| Formula | Symmetry | Case | Method | Result |
|---|---|---|---|---|
| CrSiTe3 | - | Cr_Si⁰ in a sheet, 30-atom host supercell | r2SCAN meta-GGA | separation of the outermost nuclei along the surface normal 3.485 angstrom; average displacement of first-nearest-neighbor atoms away from the defect site -0.036 angstrom; maximum host-atom displacement Δr_max 0.445 angstrom |
| ScTeCl | - | Si_Sc in a sheet, in-plane strain ε_xx = ε_yy = +1%, 14.3% Si | DFT (PBEsol) | separation of the outermost nuclei along the surface normal 3.197 angstrom; avg. dopant–NN distance (6 neighbors) 2.975 angstrom; relative change in area per atom 0.000 % |
| TaMoS2Se2 | - | Mo_Se⁰ in a sheet, 36-atom host supercell | DFT (PBE) | separation of the outermost nuclei along the surface normal 3.729 angstrom; average displacement of first-nearest-neighbor atoms away from the defect site 0.062 angstrom; maximum host-atom displacement Δr_max 0.343 angstrom |
| TaWS3Se | - | Br_Se in a sheet, dopant: Br, 16.7% | DFT (PBEsol) | separation of the outermost nuclei along the surface normal 3.337 angstrom; avg. dopant–NN distance (3 neighbors) 2.626 angstrom; relative change in area per atom -0.100 % |
| CdF2 | - | V_Cd⁰ in a sheet, 36-atom host supercell | DFT (PBE) | separation of the outermost nuclei along the surface normal 2.100 angstrom; average displacement of first-nearest-neighbor atoms away from the defect site 0.302 angstrom; maximum host-atom displacement Δr_max 0.316 angstrom |
| SnPtSe4 | - | neutral Se vacancy (next to 1 Pt and 2 Sn) in a sheet, under -2% of biaxial strain in its plane, 36-atom cell | DFT (PBEsol) | separation of the outermost nuclei along the surface normal 3.429 angstrom; average displacement of first-nearest-neighbor atoms away from the defect site 0.114 angstrom; maximum host-atom displacement Δr_max 0.586 angstrom |
| HfSTe | - | Bi_Te in a sheet, dopant: Bi, 14.3% | DFT (PBE) | separation of the outermost nuclei along the surface normal 3.441 angstrom; avg. dopant–NN distance (3 neighbors) 3.057 angstrom; relative change in area per atom -1.313 % |
| SiH | P-3m1 | sheet, 2 layers | r²SCAN+D3(BJ) | separation of the outermost nuclei along the surface normal 8.664 angstrom |